Calculated properties

At the HSE06 on r2SCAN geometries level, a Ga atom (bonded to 4 O at 1.82 to 1.94 Å) in low-density non-crystalline InGaZnO₄ (mass density 4.75 g/cm³) (defect-free, quenched sample 8) (remark: such values missed their lab check; a learned potential made the glass) shows a ⁷¹Ga quadrupolar coupling constant C_Q of -25.8 MHz.
According to r2SCAN+rVV10, wurtzite AlN doped with 33.3% Lu on the cation sites ((0001) film at +1% biaxial strain, one quasi-random Al32Lu16N48 cell) (remark: this method missed its lab check) has a kt^2 of 19.8 %.
At the r2SCAN on HSE06 geometries level, N(O) in B4 ZnO (charge +2, spin 1/2, about Cs symmetry, nucleus: Zn with 2 O at 1.91 Å, 1 N at 1.93 Å and 2 Zn at 2.75 Å, 1.93 Å from the atom with the most spin) (remark: this charge is never the stable one; the isotropic part lacks core polarization) shows an isotropic hyperfine coupling constant of ⁶⁷Zn of -22.8 MHz and a b(⁶⁷Zn) (hyperfine convention A∥ = a + 2b) of -1.24 MHz.
At the ωB97M-V/SMD//B3LYP-D4 level, the second transition state in the aqueous cleavage of the Si-N bond of Si(SiH3)(NH2)2-NHSiH3 (a cluster model of silicon-rich nitride) by HF (3 further explicit waters, etchant at 1 mol/L, associative path; at this point: 2 H transfers) shows a Wiberg bond index of the Si–N bond to the leaving group of 0.83, an IAO partial charge of the central Si of 1.42 e and a partial charge on the leaving nitrogen from intrinsic atomic orbital analysis of -1.17 e.
According to r2SCAN+rVV10, sphalerite-structure AlN:(Zn,Hf) with 16.7 at.% Zn and 16.7 at.% Hf relative to all cations (stress-free, one quasi-random Al32Zn8Hf8N48 cell) has a volume per cation of 22.67 Å³.
At the B2GP-PLYP-D3(BJ)//ωB97X-D3(BJ) level, the gas-phase dissociative ionization e⁻ + GaBr3(PMe3) → GaBr2(PMe3) + Br⁺ + 2 e⁻ (remark: not checked against measurements) shows a thermodynamic threshold (T = 0 K) of 15.58 eV.
At the r2SCAN+rVV10 level, MoCl5 adsorbed on a full inhibitor layer of pinacolborane (bound by HBpin + H* → BC6H12O2* + H2; 2.8 per nm²) on amorphous SiO2 with 4.1 OH per nm² (1.45 nm² cell) (remark: not checked against measurements; one patch of a glass that a learned potential made; the reference layer relaxed to a lower form; the slab has a lower form) shows a non-dissociative adsorption energy (negative if bound) of -0.62 eV.
At the ωB97M-V//ωB97X-D3(BJ) level, the gas-phase dissociation RhCp(C2Me2) → Rh(C2Me2) + Cp (C2Me2: 2-butyne) (remark: not checked against measurements) shows a BDE at 0 K of 3.70 eV.
According to RPBE//rev-vdW-DF2, the reaction Rh(cod)* + O* → Rh* + cyclo[CH(O)CH2CH2CHCHCH2CH2CH]* on Rh(111) (cod: 1,5-cyclooctadiene) (remark: this method puts whole depositions too far uphill) has a reaction energy relative to isolated adsorbed species, without coadsorbate interactions of 2.21 eV.
At the r²SCAN level, Mo dissolved in Ti₂N (P4₂/mnm, no. 136) (rich limits set by the pure elements or spontaneous vacancies, ignoring other compounds) (remark: this method missed its lab check) shows an equilibrium Ea for Ti-vacancy-assisted diffusion from the ground-state site, Ti-rich of 6.88 eV and a Q (V_Ti mechanism, equilibrium, N-rich, from the most stable site) of 4.68 eV.
According to ωB97X-D3(BJ), gaseous Al(SiMe3)Cl2⁻ (doublet, anion of: dichloro(trimethylsilyl)aluminium) has a Hirshfeld charge on Al of 0.02 e, a Hirshfeld charge on the trimethylsilyl ligand of -0.30 e, a Hirshfeld (stockholder) charge of each Cl atom of -0.36 e, a net Hirshfeld spin population at the Al site of 0.72, a Hirshfeld spin population on the trimethylsilyl ligand of 0.16 and a spin population (Hirshfeld) of each chlorine atom of 0.07.
At the a collision-limit estimate on PBE0-D3(BJ) level, the gas-phase reaction GeF3Cl → GeF2Cl + F (remark: not checked against measurements) shows an upper bound on log10(k∞/s⁻¹) at 200 °C of -36.4, an upper bound on log10(k∞/s⁻¹) at 300 °C of -27.0 and an upper bound on log10(k∞/s⁻¹) at 400 °C of -20.3.